Calculated properties

ZnHfN2 in P3m1 by DFT (PBEsol) -> enthalpy of formation -1.12 eV/atom
Ir1 Pt3 in #47 by PET-OMAD-S (machine-learned potential) -> enthalpy of formation 0.04 eV/atom
Lu3TaN4 in Cmmm by DFT (PBEsol) -> enthalpy of formation -1.78 eV/atom
Cl1 H1 Na2 O1 in #11 by DFT-LDA (remark: doubtful: it includes the strain energy of another functional's geometry) -> enthalpy of formation -1.70 eV/atom